[r2SCAN+rVV10] hydrogenated amorphous silicon carbonitride (a-SiCN:H, 21 at.% H, Si46N32C26H28 cell), one NH3 molecule, saddle point at one simulation cell's bottleneck, Si8C3N5 ring, centered 1.33 Å from the closest atom of the pristine glass, closest contact H···H = 1.70 Å (remark: the glass is a bond-switching model; bonds of the glass change; for the intact gas, which may also react with the glass; counted from a lower form of the glass; a lower path may be missing): Bader charge of the molecule = -0.02 e, longest bond length in the molecule = 1.020 Å, largest displacement of an atom of the glass = 1.62 Å, strain energy of the glass = 1.31 eV
[r2SCAN+rVV10] low-k organosilicate glass (SiCOH) with a 1:1 CH3:Si ratio (Si22C22O33H66 supercell), one HCl molecule, transition state at a single cell's bottleneck: centre to nearest atom of the empty glass 1.96 Å, shortest guest–glass separation H···O 1.68 Å (remark: the glass is a bond-switching model; one of the path's saddles is unconfirmed, so the barrier may be too low; a lower path may be missing): Bader charge of the molecule = -0.03 e, bond length in the molecule = 1.318 Å, largest displacement of an atom of the glass = 1.05 Å, strain energy of the glass = 0.38 eV
[r2SCAN+rVV10] SiO2 glass, one HF molecule, single-cell bottleneck in a ring containing 7 silicon and 7 oxygen atoms, center-to-nearest-atom distance 2.22 Å in the pristine glass, closest approach 1.51 Å between H and O, evaluated at the transition state (remark: a learned potential made the glass; one of the path's saddles is unconfirmed, so the barrier may be too low): Bader charge of the molecule = -0.06 e, bond length in the molecule = 0.955 Å, largest displacement of an atom of the glass = 0.29 Å, strain energy of the glass = 0.26 eV
[r2SCAN+rVV10] amorphous silicon oxycarbide with 9% C and no H (modelled as Si42C10O64), one CO2 molecule, at one cell's lowest site, centred 2.86 Å from the nearest atom of the undisturbed glass, closest contact C to O 2.86 Å, at rest (remark: the glass is a bond-switching model; for the intact gas, which may also react with the glass): Bader charge of the molecule = -0.01 e, longest bond length in the molecule = 1.170 Å, largest displacement of an atom of the glass = 0.02 Å, strain energy of the glass = 0.01 eV
[r2SCAN+rVV10] MgSiO3 glass, one H2 molecule, TS at one cell's bottleneck, 3 Mg/3 Si/6 O ring, center 1.1 Å from nearest undisplaced glass atom, min. contact H–O 1.69 Å (remark: a learned potential made the glass; bonds of the glass change): Bader charge of the molecule = -0.04 e, bond length in the molecule = 0.774 Å, largest displacement of an atom of the glass = 0.91 Å, strain energy of the glass = 1.21 eV
[r2SCAN+rVV10] a-Si:H with 10 at.% H (H12Si108 model), one HCl molecule, at one cell's bottleneck, in a ring of 11 Si atoms, centred 1.25 Å from the nearest atom of the undisturbed glass, closest contact H to H 1.99 Å, at the transition state (remark: a learned potential made the glass; for the intact gas, which may also react with the glass): Bader charge of the molecule = -0.12 e, bond length in the molecule = 1.311 Å, largest displacement of an atom of the glass = 1.11 Å, strain energy of the glass = 1.19 eV
[r2SCAN+rVV10] non-crystalline SiOCN with 11 atom % H (represented by Si40O40N18C10H14), one H2 molecule, most stable site in a single supercell, center 2.95 Å from the nearest unperturbed host atom, shortest guest–host distance d(H–H) = 2.84 Å, static (remark: the glass is a bond-switching model): Bader charge of the molecule = 0.00 e, bond length in the molecule = 0.747 Å, largest displacement of an atom of the glass = 0.12 Å, strain energy of the glass = 0.00 eV
[r2SCAN+rVV10] amorphous Si28B6P4O75 (BPSG, 3 B : 2 P : 14 Si), one CO2 molecule, at the saddle point in the ring of 5 Si, 3 B, 1 P and 9 O atoms forming one cell's bottleneck, centered 1.69 Å from the closest atom of the undeformed glass, with a closest contact of 2.37 Å between C and O (remark: the glass is a bond-switching model): Bader charge of the molecule = -0.06 e, longest bond length in the molecule = 1.172 Å, largest displacement of an atom of the glass = 0.84 Å, strain energy of the glass = 0.90 eV